Calculated properties

SiH3N(CH3)2 adsorbed on the Si-terminated (112) surface of tetragonal WSi2 by rev-vdW-DF2 (remark: this method missed its lab check) → E_ads (negative if bound) -1.31 eV, ΔE_f [CH4(g)/NH3(g)/SiH4(g)/H2(g) reference] 0.31 eV
Si0.5Ge0.5(100)-(2×1) slab with every dimer atom bonded to a single F, etch step (*Ge)SiF3 + HF(g) → *GeH + SiF4(g) (HF breaking the last Si-Ge back bond; once the site has reacted with 2 F2), at a site where one Si atom starts bonded to F at 1.56, F at 1.59, F at 1.59, Ge at 2.36 Å, 1.22 nm² cell by rev-vdW-DF2//r2SCAN+rVV10 (remark: r2SCAN+rVV10 missed its lab check on barriers; a higher saddle may lie on the way; one random arrangement of the alloy; other bonds change too; the saddle covers only a later part of the step) → energy barrier from the start of the reaction path 1.63 eV, saddle-point energy relative to the separated reactants 0.31 eV
single Mo adatom on the W(110) surface alloy with 25 at.% In in the outermost layer by RPBE (remark: the same calculation in r2SCAN+rVV10 missed its lab check on metal adatoms; the added element's arrangement is assumed) → adsorption energy relative to the free atom (negative = bound) -4.664 eV
adsorbate-free Ir (111) facet, surface Ir atom (bonded to H and 9 Ir, and to B of the adsorbate; 0.1 Å above the adsorbate-free surface's top heavy atom; one of 2 alike) beside reacted B2H6 (split into B2H3 (on Ir) and 3 × H (on Ir)), coverage 0.98 per nm² by r2SCAN+rVV10 (remark: other products may be lower) → bonded Ir–H distance 1.71 Å, shortest Ir-Ir bond distance 2.70 Å, longest Ir–Ir bond 2.79 Å, Ir–B(ads) bond length 2.12 Å
gas-phase silyl group transfer between Co(CH2CHCH2)(CO)3 and Si2H6 producing Co(SiH3)(CO)3 and SiH3CH2CHCH2 by PBE0-D3(BJ)//ωB97X-D3(BJ) (remark: not checked against measurements) → enthalpy of reaction at 298 K 35.1 kJ/mol
Mg at the Σ3 (112)[1-10] symmetric tilt grain boundary (coherent twin) in bcc Mo, 1.37 solute atoms per nm² by r2SCAN (remark: this method missed its lab check; the solute's site lies off the boundary plane) → impurity segregation energy at its preferred segregation site, relative to its preferred site in bulk molybdenum (negative if bound) -0.02 eV
gallium zinc oxide (amorphous, 1 Ga per 5 Zn), O atom (bonded to 4 Zn; 3.38 Å from the defect) at interstitial H (charge -1; as a hydroxyl; nearest metals Zn at 2.4 Å, Zn at 2.4 Å, Zn at 2.6 Å, Zn at 2.6 Å and Zn at 2.7 Å) by r2SCAN (remark: not checked against measurements; a learned potential made the glass; metals trap two of the electrons, and in HSE06 such forms are almost never as stable as charge +1; includes a lasting rearrangement of the glass; without the cell's charged background, about 0.2 eV higher per unit of positive charge; with the core hole its sign may differ) → initial-state O 1s core-level binding energy shift relative to the O average in the defect-free film 0.62 eV, O 1s binding energy shift in the initial-state approximation, relative to the same atom without the defect 0.06 eV
F-transfer step from adsorbed CF2 to the Rh(211) surface, CF2* → CF* + F* by rev-vdW-DF2 → stretched F-C bond length in the TS geometry (bond breaking) 1.85 Å, abs(ν_imag) at the TS, rigid slab 313 cm-1, Q_ads^TS (Bader, net) -0.56 e, ΔE_ZPE‡ for the forward reaction -0.04 eV
a-Ga2O3, Ga atom (bonded to 5 O; 3.48 Å from the defect) at an O vacancy holding one H (charge +1; as H on metal; the missing O was bonded to 3 Ga; nearest metals Ga at 1.7 Å, Ga at 1.9 Å, Ga at 2.5 Å, Ga at 3.1 Å and Ga at 3.5 Å) by HSE06 on r2SCAN geometries (remark: such values missed their lab check; a learned potential made the glass) → ⁷¹Ga NMR quadrupolar coupling parameter C_Q -15.2 MHz
gas-phase ligand exchange Ru(dmpd)2 + Al(CH3)3 → Ru(dmpd)(CH3) + Al(dmpd)(CH3)2, dmpd: 2,4-dimethylpentadienyl by transition-state theory with Eckart tunneling on r2SCAN-D4//ωB97X-D3(BJ) (remark: not checked against measurements; in ωB97M-V at 300 °C it's limited by the products' separation, so only an upper bound) → log₁₀[k_∞(100 °C)/(cm³ molec⁻¹ s⁻¹)] -36.7, log₁₀[k_∞(200 °C)/(cm³ molec⁻¹ s⁻¹)] -30.3, log₁₀[k_∞(300 °C)/(cm³ molec⁻¹ s⁻¹)] -26.2, log₁₀[k_∞(400 °C)/(cm³ molec⁻¹ s⁻¹)] -23.2
gaseous PHCl⁺, singlet, cation of: chlorohydridophosphorus by ωB97X-D3(BJ) → Hirshfeld charge on P 0.67 e, Hirshfeld charge on H 0.07 e, Hirshfeld charge on Cl 0.26 e
gas-phase dissociative ionization e⁻ + MeSO3H → CH3SO2 + OH⁺ + 2 e⁻, parent molecule: methanesulfonic acid by ωB97M-V//ωB97X-D3(BJ) (remark: not checked against measurements) → thermochemical threshold at 0 K 16.73 eV